Calculated properties

At the HSE06 ΔSCF on r2SCAN+rVV10 geometries level, a C atom (in C3H9HfO3; bonded to 3 H and O; C-O 1.40 Å; one of 2 alike) of reacted Hf(OMe)4 (split into C3H9HfO3 (on O and Si) and CH3O (on Si)) on dried amorphous SiO2, with strained, exposed Si and 1.4 free OH per nm² (coverage 0.69 per nm²) (remark: not checked against measurements; one small patch, and a learned potential made the glass; the surface is metastable, as it has a lower form; other products may be lower) shows a shift in carbon 1s binding energy from that of C bonded to 3 H and O in vapor-phase hafnium tetramethoxide of -0.31 eV.